transition-state theory on ωB97M-V//r2SCAN+rVV10 run on amorphous SiO2 with 4.1 OH per nm², reaction O-H* + Ta(NtBu)(NMe2)3 → O-Ta(NHtBu)(NMe2)3* (Ta(NtBu)(NMe2)3 = (tert-butylimido)tris(dimethylamido)tantalum), 1.45 nm² cell, gas at 10 Pa (remark: r2SCAN+rVV10 missed its lab check on sticking probabilities; no saddle was found; one patch of a glass that a learned potential made; the reference surface relaxed to a lower form; the slab has a lower form) finished: log10 of the site-normalised forward rate (s⁻¹) at 250 °C, reverse step neglected = 4.1
HSE06 on r2SCAN geometries run on amorphous InGaZnO4 of low density (5.53 g/cm³), O atom (bonded to 1 In, 2 Ga and 1 Zn at 1.87 to 2.22 Å), defect-free, quenched sample 1 (remark: such values missed their lab check; a learned potential made the glass) finished: C_Q(¹⁷O) = -2.75 MHz
ωB97M-V//ωB97X-D3(BJ) run on ionizing electron–SiF(NH3) collision in the gas phase that yields the SiF cation, a neutral NH3 fragment and 2 free electrons (remark: not checked against measurements) finished: 0 K thermochemical threshold energy = 7.90 eV
RPBE//rev-vdW-DF2 run on surface reaction TaNF2(ads) → TaF2(ads) + N(ads) on ε-TaN(10-11) with N termination (remark: this method puts whole depositions too far uphill) finished: reaction energy with each species adsorbed separately = 0.86 eV
DFT (r2SCAN) run on HZO [No. 7], scandium on the hafnium site, -1 charge state, polar o-phase, Hf and Zr ordered on alternate (001) planes finished: average Bader charge of 2 O atoms 2.1 Å from the defect center = -1.33 e, average Bader charge of 3 O atoms 2.2 Å from the defect center = -1.33 e, average Bader charge of 2 O atoms 2.3 Å from the defect center = -1.33 e, Bader partial charge q on one oxygen atom lying 3.3 Å from the defect center = -1.32 e, average Bader charge of 3 Zr atoms 3.4 Å from the defect center = 2.66 e, Bader partial charge q on one zirconium atom lying 3.5 Å from the defect center = 2.67 e
PBE0-D3(BJ)//ωB97X-D3(BJ) run on gas-phase reaction between WOF4 and HCl yielding the addition product W(OH)ClF4 (remark: not checked against measurements) finished: reaction enthalpy ΔHr (298 K) = -7.7 kJ/mol
r2SCAN+rVV10//rev-vdW-DF2 run on molybdenum tetrabromide [No. 12] (remark: not checked against measurements; open d shells are described poorly without a U) finished: enthalpy of formation at 298 K from solid Mo and Br2 gas at 1 bar (harmonic approximation) = -0.868 eV atom⁻¹
detailed balance with unit sticking on optB88-vdW//rev-vdW-DF2 run on SiHI3 on Co/Si-terminated CoSi(100) (remark: the same calculation in rev-vdW-DF2 missed its lab check on binding energies; an adsorbate has partly split; some starts fell apart, so it may be short-lived) finished: common logarithm of the desorption rate coefficient k_des in s⁻¹ at 200 °C = -12.2, common logarithm of the desorption rate coefficient k_des in s⁻¹ at 300 °C = -7.1, common logarithm of the desorption rate coefficient k_des in s⁻¹ at 400 °C = -3.5